First-principles data

When O_{i}^{0} in ilmenite-type MnNiO3 (R-3, no. 148) (periodic cell with 40 atoms) is calculated with r2SCAN+rVV10, the net spin moment of the cell is 8 μB and the largest spin moment on one atom is 2.424 μB.

When B_{Si} in orthorhombic ordered Sn0.5Si0.5O2 (Cmmm, no. 65) (substitution level 1/4) is calculated with PBE (remark: doubtful), the net spin moment of the cell is 0.235 μB and the largest spin moment on one atom is 0.067 μB.

We ran PBE on a neutral Sb vacancy in InAlAsSb (Pmm2) (32-atom cell) and found that its net spin moment of the cell is 0.998 μB and its largest spin moment on one atom is 0.049 μB.

We ran PBE+D3(BJ) on Al_{As}^{0} in AlAs (aluminum arsenide) (periodic cell with 32 atoms) (remark: doubtful) and found that its net spin moment of the cell is 1.94 μB.

When Se_{Cl} in orthorhombic Cl1 Cs1 F1 H1 (Ima2, no. 46) (substitution level 1/8) is calculated with r2SCAN+D4, the net spin moment of the cell is 1 μB and the largest spin moment on one atom is 0.223 μB.

When As substituting for S (site 4 of 4) in ZrSnS4 (P3m1) (1 in 16) is calculated with PBE+D3(BJ) (remark: doubtful: the moment doesn't fit the electron count, so bands are partly filled on this k-mesh), the net spin moment of the cell is 0.778 μB and the largest spin moment on one atom is 0.194 μB.

We ran vdW-DF-C09 on Va_{Na}^{0} (site 1 of 3) in trigonal Na2SeO3 (sodium selenite) (P321, no. 150) (periodic cell with 36 atoms) and found that its net spin moment of the cell is 1 μB and its largest spin moment on one atom is 0.053 μB.

We ran PBEsol on Va_{Cl}^{0} in orthorhombic NaO4Cl (Cmcm, no. 63) (periodic cell with 36 atoms) and found that its net spin moment of the cell is 3 μB and its largest spin moment on one atom is 0.658 μB.

We ran PBEsol on Va_{Pb}^{0} (site 3 of 3) in tetragonal O9 Pb3 Ti2 Zr1 (P4mm, no. 99) (periodic cell with 30 atoms) (remark: doubtful: the moment doesn't fit the electron count, so bands are partly filled on this k-mesh) and found that its net spin moment of the cell is 0.787 μB and its largest spin moment on one atom is 0.089 μB.

When a neutral S-on-Al antisite in GaAlS3 (P-1) (30-atom cell) is calculated with PBE, the net spin moment of the cell is 0.999 μB and the largest spin moment on one atom is 0.246 μB.

When Ge_{B} (site 3 of 3) in trigonal Al1 B1 P2 (P3m1, no. 156) (substitution level 1/9) is calculated with PBE (remark: doubtful), the net spin moment of the cell is 0.102 μB and the largest spin moment on one atom is 0.011 μB.

We ran LAK on Va_{N}^{0} (site 2 of 4) in monoclinic Ge1 N4 Si2 (Cc, no. 9) (periodic cell with 28 atoms) and found that its net spin moment of the cell is 1 μB and its largest spin moment on one atom is 0.163 μB.

We ran PBE+D3 on Va_{Ga}^{0} in a sheet of ordered In0.5Ga0.5S (periodic cell with 36 atoms) (remark: doubtful: the smearing may have much effect on the result) and found that its net spin moment of the cell is 0.000 μB and its largest spin moment on one atom is 0.000 μB.

When C_{N} in cubic AlN (aluminum nitride) (F-43m, no. 216) (substitution level 1/27) is calculated with PBEsol, the net spin moment of the cell is 0.999 μB and the largest spin moment on one atom is 0.276 μB.

We ran PBEsol on As_{O} (site 4 of 4) in monoclinic ordered Hf0.25Zr0.5Ti0.25O2 (P2, no. 3) (doped with 4.17% arsenic) (remark: doubtful) and found that its net spin moment of the cell is 1 μB.

We ran BLYP+D3(BJ) on Tl substituting for Cd in a sheet of CdI2 (1 in 12) and found that its net spin moment of the cell is 0.972 μB and its largest spin moment on one atom is 0.194 μB.

When C_{N} (next to 3 Al and 3 In) in rhombohedral ordered Sc0.25In0.25Al0.5N (R3m, no. 160) (substitution level 1/16) is calculated with PBE (remark: doubtful: the moment doesn't fit the electron count, so bands are partly filled on this k-mesh), the net spin moment of the cell is 0.694 μB and the largest spin moment on one atom is 0.156 μB.

When C_{N} (site 2 of 6) in trigonal Al1 N6 Sc2 Y3 (P3m1, no. 156) (doped with 5.56% carbon) is calculated with LDA (remark: doubtful: the moment doesn't fit the electron count, so bands are partly filled on this k-mesh), the net spin moment of the cell is 0.789 μB and the largest spin moment on one atom is 0.417 μB.

When F_{i}^{0} in rhombohedral Al1 In1 O3 (R3c, no. 161) (periodic cell with 40 atoms) is calculated with LDA, the net spin moment of the cell is 1 μB and the largest spin moment on one atom is 0.126 μB.

When H_{i}^{0} in orthorhombic SnO (tin monoxide) (Pmn21, no. 31) (32-atom simulation cell, +2.4% equibiaxial strain parallel to (010)) is calculated with r2SCAN, the net spin moment of the cell is 1 μB and the largest spin moment on one atom is 0.063 μB.

We ran LDA on Va_{N}^{0} (site 2 of 2) in β-silicon nitride (P63/m, no. 176) (periodic cell with 28 atoms) (remark: doubtful) and found that its net spin moment of the cell is 0.259 μB and its largest spin moment on one atom is 0.088 μB.

We ran PBE+D3 on Li_{Cd} (next to 1 S and 3 Se) in trigonal ordered Cd0.5Zn0.5S0.75Se0.25 (P3m1, no. 156) (substitution level 1/8) (remark: doubtful: the moment doesn't fit the electron count, so bands are partly filled on this k-mesh) and found that its net spin moment of the cell is 0.556 μB and its largest spin moment on one atom is 0.125 μB.

When Va_{In}^{0} in orthorhombic ordered CuIn0.5Ga0.5O2 (Pmma, no. 51) (periodic cell with 32 atoms) is calculated with r2SCAN+rVV10, the net spin moment of the cell is 3 μB and the largest spin moment on one atom is 0.267 μB.

When a neutral Sb vacancy in CaMn2Sb2 (P-3m1) (under -2.4% of biaxial strain in the (0001) plane (on the ordered crystal's own axes), 30-atom cell) is calculated with LDA, the net spin moment of the cell is 0.552 μB and the largest spin moment on one atom is 3.923 μB.

When Sb substituting for Ge in ilmenite-type MnGeO3 (R-3) (1 in 8) is calculated with LDA, the net spin moment of the cell is 0.926 μB and the largest spin moment on one atom is 4.694 μB.

We ran PBE+D3(BJ) on As_{S} in tetragonal silicon disulfide (doped with 25% arsenic) and found that its net spin moment of the cell is 1 μB and its largest spin moment on one atom is 0.306 μB.

We ran PBE on Co_{Pd} in trigonal C4 Cs4 Pd1 Pt1 (P-3m1, no. 164) (substitution level 1/4) (remark: doubtful) and found that its net spin moment of the cell is 1.001 μB.

We ran HSE06 on Ca_{Lu} in trigonal Lu1 O3 Y1 (P3m1, no. 156) (substitution level 1/6) (remark: doubtful) and found that its net spin moment of the cell is 0.500 μB and its largest spin moment on one atom is 0.134 μB.

When a neutral Ba vacancy in Ba2ZrTiO6 (Fm-3m) (40-atom cell) is calculated with r2SCAN (remark: doubtful: the moment doesn't fit the electron count, so bands are partly filled on this k-mesh), the net spin moment of the cell is 0.667 μB and the largest spin moment on one atom is 0.032 μB.

We ran r2SCAN on Hf_{V} in orthorhombic chromium vanadate (doped with 25% hafnium) and found that its net spin moment of the cell is 11 μB and its largest spin moment on one atom is 2.727 μB.

We ran PBEsol on P_{C} in 3C-silicon carbide (F-43m, no. 216) (substitution level 1/27) (remark: doubtful) and found that its net spin moment of the cell is 0.191 μB and its largest spin moment on one atom is 0.001 μB.

We ran LDA on Va_{Al}^{0} in rhombohedral ordered Sc0.5Al0.5N (R3m, no. 160) (periodic cell with 28 atoms) and found that its net spin moment of the cell is 3 μB.